HSE06 run on Ca2MnCrF10 (P-1, No. 2), at a pressure of 6 GPa (remark: doubtful: two programs disagree under PBEsol) finished: calculated band gap = 4.05 eV
HSE06+D3(BJ) run on TaMo2S3Se3 (Cm, No. 8) finished: density of states within about 0.2 eV of the Fermi level = 0.230 states/eV per atom
r²SCAN+SOC run on SrAuAs (P-6m2, No. 187), -2.4% biaxial strain parallel to (0001) finished: density of states within about 0.2 eV of the Fermi level = 0.260 states/eV per atom, mean Fermi velocity = 3.934 10⁵ m/s
PBEsol run on Pb4Zn2Se3Te3 (C2/m) finished: energy of formation = -0.33 eV per atom
r2SCAN run on Mo2TiSiC4 (P3m1, No. 156) finished: elastic constant C33 = 345.9 GPa, elastic constant C44 = 43.34 GPa, Poisson's ratio (Hill average) = 0.366, longitudinal speed of sound in a polycrystal = 7.386 km/s, transverse speed of sound in a polycrystal = 3.396 km/s, elastic Debye temperature = 494.9 K
CHGNet 0.3.0+D3(BJ) (machine-learned potential) run on C4H12Si (Pnma) finished: volume = 7.7 Å³ per atom
Stillinger-Weber (force field) run on Zn7S3Se4 (Imm2, No. 44), +0.5% biaxial strain parallel to (001) finished: volume = 21.6 Å³ per atom
MACE-MPA-0 (machine-learned potential) run on BaAu2Si (P6_3/mmc, No. 194) (remark: without LO-TO splitting) finished: top optical phonon = 177 cm⁻¹